At the DFT (PBEsol) level, CHf4N3 [I4/mmm, no. 139] shows a DOS near EF (about ±0.2 eV) of 0.261 states/eV per atom, a shear modulus (VRH average) of 183.9 GPa, a polycrystalline Young's modulus (Hill) of 451.1 GPa, an elastic tensor component C11 of 614.5 GPa, an elastic tensor component C12 of 110.7 GPa and an elastic tensor component C13 of 107.8 GPa. At the WC level, CdHg3SSe3 [R3m, no. 160] shows a DOS near EF (about ±0.2 eV) of 0.465 states/eV per atom. According to optB86b-vdW, Nb2P4TaW [Pmm2, no. 25] has a DOS near EF (about ±0.2 eV) of 0.413 states/eV per atom. According to DFT-LDA, NiRu5 [P4/mmm, no. 123] has a DOS near EF (about ±0.2 eV) of 1.259 states/eV per atom. According to HISS, C54-Si2Ti (+2% biaxial strain in the (010) plane, other dimensions held) has a DOS near EF (about ±0.2 eV) of 0.279 states/eV per atom. At the DFT (PBEsol) level, NiSi [P4/nmm, no. 129] shows a DOS near EF (about ±0.2 eV) of 0.288 states/eV per atom and an average Fermi velocity of 5.777 10⁵ m/s. According to DFT-LDA, S3Sn2 [R-3m, no. 166] has a DOS near EF (about ±0.2 eV) of 0.292 states/eV per atom. According to HISS, MoTaW2 [Immm, no. 71] (at 8 GPa) has a DOS near EF (about ±0.2 eV) of 0.299 states/eV per atom and an average Fermi velocity of 8.524 10⁵ m/s.